Calculated properties

formula	space group	system	theory	volume [Å³/atom]
HfBi2	P4/nmm	-	HSE06 hybrid DFT	27
RbKH2S2O6	P1	1 + 1 superlattice	HSE06 hybrid DFT	15
LiPd2	Fd-3m	-	DFT (PBEsol)	16
Ca2Ni3CuGe2	P3m1	-	SevenNet-0 (machine-learned potential)	18